Mn3S2Se [I-4m2], spins alternating (100) planes by DFT-PBEsol => largest single-site spin moment (m_max) 3.898 μ_B, energy difference ΔE with respect to the ferromagnetically initialised state -360.7 meV per Mn atom
orthorhombic TiNiP [Pnma] by DFT-PBE => largest single-site spin moment (m_max) 0.000 μ_B